Computed values

crystal  space group  method  result
Eu3H(21-31)  #193  DFT (r2SCAN)  vacuum work function 2.72 eV
Ga4Co  #166  r2SCAN+rVV10  net magnetic moment μ 0.00 μB per atom